crystal & symmetry & case & functional & cell volume per atom [Å³ per atom] \\
\hline
Ta2CrMoP4 & P3m1 & - & DFT-PBEsol & 14 \\
monoclinic AuCoTe4 & P21/c & - & DFT-PBE & 25 \\
Mg2ZnO3 & P63mc & - & DFT (LDA) & 11 \\
orthorhombic Ga6InAlSb6As2 & Imm2 & -0.8% uniaxial strain along [010] & PET-OMat-S+D3(BJ) (machine-learned potential) & 28 \\